Computed values

* missing zinc atom near the interface of amorphous Al2O3 grown on amorphous InGaZn4O7, within non-crystalline InGaZn4O7, 2.4 Å from interface no. 1: HSE06 (remark: one site in one model; the glass itself may hold the carrier; includes a wider rearrangement of the stack; this method missed its lab check) Fermi level above the amorphous InGaZn4O7 VBM at which charge states 0 and -2 have equal formation energy 0.65 eV
* H interstitial near the amorphous HfO2/amorphous InGaZn4O7 interface, host a-HfO2, depth from interface 1: 1.8 Å, bonded neighbors: 1 O at q = +1, 1 Ga and 1 Zn at q = -1: HISS (remark: one site in one model; one charge is only metastable; its depth differs with its charge; the same calculation in HSE06 missed its lab check) Fermi level above the amorphous InGaZn4O7 VBM at which charge states +1 and -1 have equal formation energy 3.91 eV